## K2NpI2Cl4 [C2/m]
r²SCAN+rVV10 shifted to the HSE06 gap results
direct optical absorption onset E_onset at 1 μm⁻¹: 2.93 eV
calculated absorption onset relative to the band gap: 0.20 eV
direct optical absorption onset E_onset at 10 μm⁻¹: 3.36 eV
direct-transition absorption coefficient α(589 nm): 0.00 per μm
ideal solar conversion efficiency of a 0.5 micron thick PV cell without phonon-assisted absorption: 5.1 %

## Sr2NbN3 [C2/c], Ti on Nb's site, in the growth that favours it most
r²SCAN with HSE06 band edges results
formation energy ΔE_f with the Fermi level at the center of the bandgap: 0.44 eV

## trigonal RhRuV [P3m1]
r²SCAN with spin–orbit coupling results
MAE/V: -0.031 MJ/m³
MAE: -0.0078 meV per magnetic atom

## monoclinic AuAg8Pt2 [C2/m], 197Au Mössbauer parameters
DFT (r2SCAN) results
Au quadrupole splitting: 0.19 mm/s
zz component of the Au electric-field-gradient tensor in its principal axis system: 1.75 ×10²¹ V/m²
EFG asymmetry parameter η at the Au site: 0.47

## tetragonal GaIrNiMn [I-4m2]
DFT (r2SCAN) results
magnitude of the Ga quadrupole coupling constant: 0.319 MHz
max. NQR freq. (Ga): 0.160 MHz

## orthorhombic W3Sc2O12, holes
hybrid DFT (HSE06) results
remark: The holes are so heavy that they may hop rather than move in bands, which the calculation assumes
maximum power factor per unit relaxation time (PF/τ) at 600 K: 8.7 ×10¹⁰ W/(m K² s)
maximum power factor per unit relaxation time (PF/τ) at 900 K: 9.4 ×10¹⁰ W/(m K² s)

## monoclinic Au2IrBa5 [C2/c], 193Ir Mössbauer parameters
DFT (r2SCAN) results
Ir quadrupole splitting: 0.86 mm/s
zz component of the Ir electric-field-gradient tensor in its principal axis system: 5.45 ×10²¹ V/m²
EFG asymmetry parameter η at the Ir site: 0.40

## LaCu4Au8 [I4/mmm]
DFT (r2SCAN) results
zz component of the La electric-field-gradient tensor in its principal axis system: -0.34 ×10²¹ V/m²
magnitude of the La quadrupole coupling constant: 1.68 MHz
max. NQR freq. (La): 0.361 MHz

## tetragonal Zr2MgSc [P4/mmm]
DFT (r2SCAN) results
number of electrons per f.u. not assigned to any atom: 0.04

## tetragonal ZnCoTi6 [I4/mmm]
r²SCAN with spin–orbit coupling results
MAE/V: 0.025 MJ/m³
MAE: 0.020 meV per magnetic atom

## tetragonal Pt12Pd3Ir [P4/mmm], 193Ir Mössbauer parameters
DFT (r2SCAN) results
Ir quadrupole splitting: 0.34 mm/s
zz component of the Ir electric-field-gradient tensor in its principal axis system: 2.21 ×10²¹ V/m²
EFG asymmetry parameter η at the Ir site: 0.00

## La5PtZn4 [P4/mmm]
DFT (r2SCAN) results
zz component of the Pt electric-field-gradient tensor in its principal axis system: -6.14 ×10²¹ V/m²
EFG asymmetry parameter η at the Pt site: 0.00